{"formula": "La12Ta3ReO28", "sg": "No. 6", "xc": "r2SCANh", "heat of formation [eV/atom]": -3.55}
{"formula": "ZnGa2SiAs4", "sg": "I-42m", "xc": "r2SCAN+rVV10", "shear modulus of elasticity [GPa]": 48, "Young's modulus [GPa]": 120}
{"formula": "FeHfTe", "sg": "No. 216", "xc": "r2SCAN+rVV10", "compression modulus [GPa]": 160}
{"formula": "PaPt3(0001) slab", "sg": "No. 194", "xc": "DFT-r2SCAN", "electron work function [eV]": 4.41}
{"formula": "Pb2Sc5Hf2N6(0001) slab", "sg": "No. 194", "xc": "DFT-r2SCAN", "electron work function [eV]": 4.60}
{"formula": "SnIr2Te2Se", "sg": "P21", "xc": "DFT-HSE06", "calculated bandgap [eV]": 0.66}
{"formula": "La9Gd3OCl34", "sg": "No. 6", "xc": "DFT-r2SCAN", "theoretical density [g/cm^3]": 3.91, "decomposition energy ΔEd (compound minus competing phases) [meV atom⁻¹]": 34, "cohesive energy [eV/atom]": 4.77}
{"formula": "AgCO2(1 1 -2) slab", "sg": "No. 14", "xc": "DFT-r2SCAN", "E_surf [J/m2]": 0.53}
{"formula": "Nd3Y2Ge3", "sg": "P63/mcm", "case": "(10-12) surface", "xc": "DFT-r2SCAN", "E_surf [J/m2]": 1.04}
{"formula": "Nb10O23", "sg": "No. 12", "xc": "DFT-r2SCAN", "theoretical density [g/cm^3]": 4.73, "decomposition energy ΔEd (compound minus competing phases) [meV atom⁻¹]": 23, "cohesive energy [eV/atom]": 6.76}
{"formula": "Cs3Al3Sb4", "sg": "No. 14", "xc": "DFT-HSE06", "calculated Eg^dir [eV]": 1.57, "calculated band-gap energy (incl. SOC) [eV]": 1.45}
{"formula": "Heusler ScPd2Al", "sg": "No. 225", "xc": "DFT-r2SCAN", "heat of formation [eV/atom]": -0.96}
{"formula": "Ag2HgSnS4", "sg": "I-42m", "case": "(001) surface", "xc": "DFT-r2SCAN", "remark": "may be polar", "E_surf [J/m2]": 0.86}
{"formula": "Fe3NiAl4(1 0 2) slab", "sg": "No. 51", "xc": "DFT-r2SCAN", "electron work function [eV]": 4.09}
{"formula": "Pb2Sc5Zr2N6(0001) slab", "sg": "No. 194", "xc": "r2SCAN+rVV10", "E_surf [J/m2]": 0.50}
{"formula": "ZnNb4S8(0001) slab", "sg": "No. 194", "case": "sites: 1", "xc": "RPA, on RPBE's structures", "ΔE_H* (RPA) [eV]": -0.58}